PBEsol gives Ga₂Cu₂YMg (space group P3̄m1) (remark: without LO-TO splitting) a top zone-centre optical mode of 257 cm-1. PBEsol gives Ga₇P₃AsSb₃ (space group R3m) (remark: without LO-TO splitting) a top zone-centre optical mode of 353 cm-1. vdW-DF3-opt2 predicts that SnNi₃N (space group Pm3̄m) (remark: without LO-TO splitting) has a top zone-centre optical mode of 496 cm-1. PBEsol predicts that SrLaAu2Ga2 (space group P-3m1) (remark: without LO-TO splitting) has a top zone-centre optical mode of 172 cm-1. PBEsol predicts that stannite Cu2ZnGeS4 (space group I-42m) (+1.6% uniaxial strain along [001]) (remark: without LO-TO splitting) has a top zone-centre optical mode of 367 cm-1. HSE06 gives CdB₂GeO₆ (space group R3̄) (remark: without LO-TO splitting) a top zone-centre optical mode of 1265 cm-1. PBEsol gives InPt₂Ti (space group P4/mmm) (constrained to the ScPt₂In lattice) (remark: without LO-TO splitting) a top zone-centre optical mode of 253 cm-1. PBEsol predicts that TaSrP₂O₈ (space group C2/m) ((001) plane strained biaxially by +1%) (remark: without LO-TO splitting) has a top zone-centre optical mode of 1174 cm-1. PET-OMat-S (machine-learned potential) gives NbPd2 (space group Immm) (-3% biaxial strain in the (100) plane, other dimensions held) (remark: without LO-TO splitting) a top zone-centre optical mode of 220 cm-1. r2SCAN predicts that AgCuGa2O4 (space group P-6m2) (-3.6% biaxial strain in the (0001) plane, other dimensions held) (remark: without LO-TO splitting) has a top zone-centre optical mode of 789 cm-1. PBEsol gives ScNa₂AsS₄ (space group P2/m) (remark: without LO-TO splitting) a top zone-centre optical mode of 321 cm-1. HSE06 gives PdRuHf₂ (space group Fm3̄m) (remark: without LO-TO splitting) a top zone-centre optical mode of 153 cm-1. PBEsol predicts that Mg₈SeSTe₆ (space group Pm) (under uniaxial strain of -2% in the [010] direction) (remark: without LO-TO splitting) has a top zone-centre optical mode of 318 cm-1. MACE-MPA-0 (machine-learned potential) predicts that Ba₄O₃ (space group P4̄3m) ((111) plane strained biaxially by +2.4%) (remark: without LO-TO splitting) has a top zone-centre optical mode of 289 cm-1. PBEsol predicts that GaW₂C (space group P6₃/mmc) (at 1.5 GPa) (remark: without LO-TO splitting) has a top zone-centre optical mode of 652 cm-1. HISS predicts that MgCa₃ (space group Pm3̄m) (remark: without LO-TO splitting) has a top zone-centre optical mode of 187 cm-1. r2SCAN predicts that Mg₂As₂S₄BrCl (space group Cm) (remark: without LO-TO splitting) has a top zone-centre optical mode of 386 cm-1. PBEsol gives MgMoN2 (space group P63/mmc) (+6.75% shear strain between [0001] and [11-20]) (remark: without LO-TO splitting) a top zone-centre optical mode of 802 cm-1. PBEsol gives SnCuAg₂S₄ (space group I4̄) (remark: without LO-TO splitting) a top zone-centre optical mode of 327 cm-1. PET-MAD-S 1.6 (machine-learned potential) predicts that GaIn₅As₃Sb₃ (space group P3m1) (remark: without LO-TO splitting) has a top zone-centre optical mode of 248 cm-1. SevenNet-0 (machine-learned potential) gives HfPb₂GeN₄ (space group Cm) (constrained to the Sn₂HfGeN₄ lattice) (remark: without LO-TO splitting) a top zone-centre optical mode of 757 cm-1. PBEsol gives Si7Ge9 (space group P3m1) (+1.6% uniaxial strain along [0001]) (remark: without LO-TO splitting) a top zone-centre optical mode of 474 cm-1. HSE06 predicts that Sc2AlIn (space group Fm-3m) (on the lattice of Sc2ZnIn) (remark: without LO-TO splitting) has a top zone-centre optical mode of 251 cm-1. PBEsol gives TaNi5 (space group Cmmm) (remark: without LO-TO splitting) a top zone-centre optical mode of 277 cm-1.